Q: What does DFT (PBEsol) give for Pb3SnSe2Te2 in Cm, no. 8?
A: The lowest zone-center optical phonon frequency (negative if imaginary) is 31.04 cm-1.

Q: What does DFT (PBEsol) give for a (110)-oriented surface of ordered Ta0.1Nb0.9 in P4/mmm, no. 123 (9.2 Å thick film)?
A: The calculated band gap Eg is 0.0 eV.

Task: estimate the DFT (PBEsol) result for Ni4In6BiSb in Amm2, no. 38.
Answer: cell volume per atom 19 Å3/atom

Task: estimate the DFT (PBEsol) result for BaCaPb in P4/nmm, no. 129.
Answer: lowest zone-center optical phonon frequency (negative if imaginary) 42.58 cm-1

Q: What does AM05 give for a (100)-oriented surface of NaAg2Cl3 in I4/mmm, no. 139 (5.8 Å thick film)?
A: The calculated Eg^dir is 1.625 eV.

Task: estimate the DFT (PBEsol) result for a neutral La vacancy in LaScSn6 in P4/mmm (32-atom cell).
Answer: D(E) averaged from about 0.4 eV below to about 0.4 eV above EF 0.521 states/eV per atom

Q: What does r2SCAN meta-GGA give for a (110)-oriented surface of Ba4SbBr5 in C2/m, no. 12 (19.0 Å thick film)?
A: The IP is 4.0 eV.

Task: estimate the DFT (PBEsol) result for FeCo5Ga4 in P4/mmm.
Answer: ΔHf -0.3 eV/atom